First-principles data

r²SCAN run on BaNiGe (space group Pnma) finished: C44 = 24.7 GPa, C55 = 20.8 GPa, C66 = 9.1 GPa
r²SCAN run on SnNb3O6 (space group P63/mcm) finished: orbital-resolved DOS at E_F for Sn 5s (eV⁻¹ per Sn atom) = 0.003, orbital-resolved DOS at E_F for Sn 5p (eV⁻¹ per Sn atom) = 0.025, orbital-resolved DOS at E_F for Nb 4d (eV⁻¹ per Nb atom) = 0.64, orbital-resolved DOS at E_F for O 2p (eV⁻¹ per O atom) = 0.070
r2SCAN+rVV10 run on AcBrCl2 (space group Pm) finished: mean atoms-in-molecules (AIM) charge on Ac = 2.24 e, mean atoms-in-molecules (AIM) charge on Br = -0.71 e, mean atoms-in-molecules (AIM) charge on Cl = -0.77 e
r2SCAN+rVV10 shifted to the HSE06 gap run on RbAgZrSeS2 (space group P21/m) finished: computed absorption edge offset above E_g = 0.97 eV, direct optical absorption onset E_onset at 10 μm⁻¹ = 2.68 eV, linear absorption coefficient (direct transitions, 589 nm) = 1.4 per μm, ideal solar cell efficiency for a 0.5 μm thick absorber with direct absorption only = 15.3 %